At the HSE06 level, Co on Si's site near the interface of pseudomorphic Si0.75Ge0.25 on Si(001) (2.1 Å into the Si0.75Ge0.25 from interface 1, at a site bonded to 4 Si) (remark: one site in one model) shows an Et − Ev (-1/-2), Si of 0.96 eV and a thermodynamic transition level (-1/-2), energy below the conduction band minimum of Si of 0.17 eV.
According to HSE06, an O vacancy near the interface of HfO2/SiO2 on Si(001) (model 2) (2.0 Å deep in a-HfO2, measured from interface 3, the 2nd SiO2/HfO2 interface, 3-fold Hf-coordinated site) (remark: one site in one model; one charge is only metastable; the defect moves or rebonds away from this site; a nearby site is lower; a lower state of another sort isn't counted; a lower structure may be missing; this method missed its lab check) has an Et − Ev (+2/+1), Si of 2.97 eV, a thermodynamic transition level (+2/+1), energy below the conduction band minimum of Si of -1.84 eV, a thermodynamic charge-state transition energy (+2/+1) measured from the valence band top of amorphous HfO2 of 5.86 eV, a (+2/+1) charge transition level below the CBM of amorphous HfO2 of -0.31 eV, a thermodynamic charge-state transition energy (+2/+1) measured from the valence band top of amorphous SiO2 of 6.55 eV and a (+2/+1) charge transition level below the CBM of amorphous SiO2 of 0.92 eV.
According to TASK, interstitial Si near the interface of Si4O5N2 on Si(001) (1.6 Å into the Si from interface 1, bonded to 5 Si at charge +2, bonded to 4 Si at charge -1) (remark: one site in one model; the defect moves or rebonds away from this site; the same calculation in HSE06 missed its lab check) has an Et − Ev (+1/0), Si of 0.04 eV.
At the HSE06 level, a Si vacancy defect near the (001) Si/Si3N4 interface (1.2 angstroms inside the silicon from interface 1) (remark: one site in one model; one charge is only metastable; the defect moves or rebonds away from this site; includes a wider rearrangement of the stack; its rebonding leaves an atom further out short of a bond; this method missed its lab check) shows an Et − Ev (+2/0), Si of -0.78 eV and an Et − Ev (+1/0), Si of -1.37 eV.
According to TASK, an O vacancy near the interface of Hf0.5Zr0.5O2/SiO2 on the (001) surface of Si (1.1 Å into the amorphous Hf0.5Zr0.5O2 from interface 2, the first interface of SiO2 with Hf0.5Zr0.5O2, at a site bonded to 1 Hf + 2 Zr) (remark: one site in one model; a metastable level in HSE06; not converged with the cell's size; a lower structure may be missing; the same calculation in HSE06 missed its lab check) has an Et − Ev (+2/+1), Si of 0.88 eV.
According to TASK, S on Si's site near the interface of SiO2 on Si(001) (model 3) (3.7 angstroms inside the silicon from interface 1) (remark: one site in one model; one charge is only metastable; the same calculation in HSE06 missed its lab check) has an Et − Ev (+2/+1), Si of -0.39 eV.
At the r²SCAN level, a V_Si–H complex near the interface of HfO2 on Si(001) (3.1 Å below the upper HfO2/Si(001) interface (interface 1), in the Si) (remark: one site in one model; the passivant doesn't stay bonded at the defect; includes a wider rearrangement of the stack; its rebonding leaves an atom further out short of a bond; the defect moves or rebonds away from this site; its depth differs with its charge; the same calculation in HSE06 missed its lab check) shows an Et − Ev (+3/+2), Si of 0.29 eV.
At the HSE06 level, V_O defect in the interface region of Al2O3 on Si(001) (1.0 Angstrom into the amorphous Al2O3 layer from interface 2, the lower Si(001) surface facing Al2O3, site bonded to 2 Al + 1 Si) (remark: one site in one model; one charge is only metastable; a lower structure may be missing; this method missed its lab check) shows an Et − Ev (+2/+1), Si of -0.03 eV, a thermodynamic transition level (+2/+1), energy below the conduction band minimum of Si of 1.15 eV, a thermodynamic charge-state transition energy (+2/+1) measured from the valence band top of amorphous Al2O3 of 3.32 eV and a (+2/+1) charge transition level below the CBM of amorphous Al2O3 of 2.12 eV.